## sulfur diffusion in the Cu lattice
RPBE results
remark: the same calculation in r2SCAN missed its lab check
activation energy including any defect formation: 1.28 eV